HSE06 with a spin-orbit shift predicts that a Bi2Te2S/SnS2 van der Waals heterostructure has a computed band gap E_g of the bottom layer of 2.457 eV and a computed band gap E_g of the top layer of 0.576 eV.

HSE06 with a spin-orbit shift predicts that a BiTeBr/WSe2 van der Waals heterostructure (remark: unreliable, as it has next to no gap) has a computed band gap E_g of the bottom layer of 1.720 eV and a computed band gap E_g of the top layer of 1.226 eV.

HSE06 with a spin-orbit shift gives PbI2 on WSeTe a computed band gap E_g of the bottom layer of 1.493 eV and a computed band gap E_g of the top layer of 2.450 eV.

HSE06 with a spin-orbit shift gives a GaSe/Bi2Se3 van der Waals heterostructure a computed band gap E_g of the bottom layer of 0.792 eV and a computed band gap E_g of the top layer of 2.983 eV.

HSE06 with a spin-orbit shift predicts that a Mo0.5W0.5Te2/BiOI van der Waals heterostructure (remark: unreliable, as it has next to no gap) has a computed band gap E_g of the bottom layer of 1.938 eV and a computed band gap E_g of the top layer of 1.286 eV.

HSE06 with a spin-orbit shift gives a BiTeCl/MoS2 van der Waals heterostructure a computed band gap E_g of the bottom layer of 2.074 eV and a computed band gap E_g of the top layer of 1.337 eV.

HSE06 with a spin-orbit shift gives a BiTeBr/BiI3 van der Waals heterostructure a computed band gap E_g of the bottom layer of 2.035 eV and a computed band gap E_g of the top layer of 1.226 eV.

HSE06 with a spin-orbit shift gives an InSe/Bi2Te2S van der Waals heterostructure a computed band gap E_g of the bottom layer of 0.576 eV and a computed band gap E_g of the top layer of 2.388 eV.

HSE06 with a spin-orbit shift predicts that a CdI2/Bi2Te2S van der Waals heterostructure has a computed band gap E_g of the bottom layer of 0.576 eV and a computed band gap E_g of the top layer of 3.116 eV.

HSE06 with a spin-orbit shift gives a GaS/PbBi2Te4 van der Waals heterostructure a computed band gap E_g of the bottom layer of 0.449 eV and a computed band gap E_g of the top layer of 3.297 eV.

HSE06 with a spin-orbit shift predicts that a PbFI/GeH van der Waals heterostructure has a computed band gap E_g of the bottom layer of 1.952 eV and a computed band gap E_g of the top layer of 2.692 eV.

HSE06 with a spin-orbit shift gives a SbI3/PbFI van der Waals heterostructure a computed band gap E_g of the bottom layer of 2.692 eV and a computed band gap E_g of the top layer of 2.416 eV.